DFT results

formula; symmetry; system; method; specific surface energy [J/m2]
Ca2O6RuTb; P21/c, #14; (11-1) face; r2SCAN meta-GGA; 1.27